Crystal & Space group & Case & Method & Result \\
\hline
CoAlGe & No. 129 & (110)-plane biaxial strain: +2% & PBEsol & lowest optical phonon at the zone centre (negative if imaginary) 134.4 cm⁻¹ \\
ordered Ta$_{1.5}$Nb$_{0.5}$WCu & No. 25 & - & PBEsol & lowest optical phonon at the zone centre (negative if imaginary) 96.94 cm⁻¹; electron-phonon coupling constant λ 0.715; electrons' mean free path at 300 K 3.795 nm \\